Simulation summary

Q: What does PET-OMat-S (machine-learned potential) give for the Mn$_\text{Ru}$ defect in half-Heusler RuSbTa (site fraction 1/8)?
A: The energy of substitution is 0.52 eV.